{"compound": "BCl2 adsorbed on Ru(0001)", "method": "rev-vdW-DF2", "remark": "some starts fell apart, so it may be short-lived", "net Bader charge on the adsorbate [e]": -0.34, "work function change on adsorption (one adsorbate per 1.02 nm²) [eV]": -0.18, "highest harmonic wavenumber of the adsorbate [cm-1]": 602}